Computed values

formula	case	method	remark	vacancy-mediated migration barrier into an adjacent Zr vacancy [eV]
substitutional Au on the Zr site in amorphous ZrB2	average over sites	PBEsol on r2SCAN geometries	not checked against measurements; a learned potential made the glass; some hops end in hardly any well; only 2 sites gave a value; sites were chosen for an easy hop of the host's atom	0.73